{"formula": "ZrHfO4", "sg": "P2_1", "case": "Br incorporated on the O sublattice, ordered alloy, substitution at a 2a site surrounded by 2 zirconium, 1 hafnium and 1 oxygen atoms, on average 2.21 Å away", "xc": "r²SCAN", "remark": "this charge state isn't settled", "closest bromine–zirconium distance, charge state -2 [Å]": 2.51, "off-centre displacement of the Br atom at charge -2 [Å]": 0.28}